DFT results

1. Mg5BeS3Te3 (Cm): PBEsol average volume per atom 25.4 Å3/atom
2. AgPt3Au4Al8 (P1): HSE06 (remark: doubtful: the cell and its end members may not have kept one structure) alloy formation enthalpy from the P-1 parent compounds AgAuAl2 and PtAuAl2 -7.123 meV per atom
3. Cs4Na4Tl4BiSb3 (R3m): HSE06 (remark: doubtful: the result may have an error that comes from the set-up or the analysis) CBM effective mass 0.33 mₑ
4. 4H-Ag (P63/mmc), Nb substituting for Ag (site 1 of 2), 1 in 36: PBEsol DOS near E_F (about ±0.4 eV) 0.373 states/eV per atom
5. Nb2W2Mo3 (C2/m), (001)-oriented surface, film thickness 7.0 Å: HSE06 (remark: doubtful: it includes the strain energy of another functional's geometry) γ_surf 3.69 J m⁻²
6. Nb3V2C2N3 (P3m1), Zr_Nb center (site 1 of 3), on 1 of 12 sublattice sites: PBEsol+DMFT maximum long-time d-shell magnetic moment in the paramagnetic phase 0.238 μ_B, max. instantaneous d moment 1.737 μ_B
7. BaMg2AgZn (I4mm), (100)-oriented surface, film thickness 9.1 Å: MS0 (remark: doubtful: it includes the strain energy of another functional's geometry) γ_surf 0.66 J m⁻²
8. La2AsSb (C2/m): HSE06 calculated bandgap energy 0.00 eV
9. HfOsAs (P-62m): PBEsol lattice parameter a 6.509 Å, unit-cell parameter c 3.930 Å, mass per unit volume 15.33 g cm⁻³, mean nearest-neighbour distance 2.585 Å, closest atom–atom distance 2.505 Å
10. ScNbFeGe2 (C2/m): r2SCAN average volume per atom 16.1 Å3/atom
11. hilgardite-1A (Ca2H2B5O10Cl) (P1), neutral O vacancy (site 2 of 10), 40-atom cell, from the pure elements: r2SCAN defect formation energy 6.35 eV
12. ZrFe6P4 (P-6m2): SCAN DOS near E_F (about ±0.4 eV) 0.536 states/eV per atom
13. ordered K1.5Na1.5Bi (P3m1), (11-20)-oriented surface, film thickness 8.4 Å: HSE06 calculated bandgap energy 0.30 eV
14. MoReS4 (Pm): PET-OMat-S+D3(BJ) (machine-learned potential) softest optical mode frequency at q = 0 (negative if unstable) 76.37 1/cm
15. Pb2Cd2S3Te (Cm), (010)-oriented surface, film thickness 8.2 Å: GAM (remark: doubtful: it includes the strain energy of another functional's geometry) γ_surf 0.07 J m⁻²
16. Cu2P (Fm-3m), (111)-oriented surface, film thickness 6.2 Å: r2SCAN+D3(BJ) γ_surf 1.26 J m⁻²
17. TaAs (I41md), Ag_Ta center, on 1 of 18 sublattice sites: r2SCAN+D3(BJ)-ATM+SOC (remark: doubtful: it includes the strain energy of another functional's geometry) substitutional energy 3.59 eV
18. LaTi2O6 (I-42m): LAK DOS near E_F (about ±0.4 eV) 0.493 states/eV per atom
19. Cs2Al2P2S (C2/m), (010)-oriented surface, film thickness 7.9 Å: WC E_vac − E_CBM 2.19 eV
20. MgLa2SiO6 (I4/m), (100)-oriented surface, film thickness 5.4 Å: r2SCAN ionization potential 5.81 eV
21. La2AgBi (P4/mmm), Cd substituting for Ag, 1 in 8: PBEsol substitutional energy -0.20 eV
22. MgRh4Ge6 (I-42m): HSE06 calculated bandgap energy 0.00 eV
23. Sc8Ir2Cu3AuIn2 (Pm): vdW-DF2 (remark: doubtful: it includes the strain energy of another functional's geometry) E_f -0.59 eV per atom
24. TiTaFeCo (F-43m): PBEsol calculated bandgap energy 0.00 eV
25. Ruddlesden-Popper K3Cu2F7, V_K× center (12-fold site), 24-atom cell, chemical potentials of the pure elements: PBEsol (remark: doubtful) defect formation energy 4.41 eV
26. Nb2MnPd (P4/mmm), (110)-oriented surface, film thickness 6.1 Å: HSE03 E_vac − E_F 4.26 eV
27. kesterite-type Cu2ZnGeS4, Rh_Ge center, on 1 of 4 sublattice sites: r2SCAN total magnetization of the cell 1 μ_B, largest local spin magnetic moment μ_spin 0.603 μ_B
28. Rb2NaIrBr6 (P-3m1), (11-20)-oriented surface, film thickness 11.0 Å: r2SCAN+D3(BJ)-ATM+SOC (remark: doubtful: it includes the strain energy of another functional's geometry) γ_surf 0.20 J m⁻²
29. La2Ir4ZnGe3 (P-4m2), N_i× center, 30-atom cell, chemical potentials of the pure elements: LDA (remark: doubtful: it includes the strain energy of another functional's geometry) defect formation energy 0.10 eV
30. Hf7Ta (Im-3m): PBEsol E_f 0.18 eV per atom
31. Fe2Rh8PtAuGa4 (I4/mmm): PBEsol average volume per atom 13.7 Å3/atom
32. In2GaP2Sb (Cm), (010)-oriented surface, film thickness 8.4 Å: r2SCAN+SOC ionization potential 5.13 eV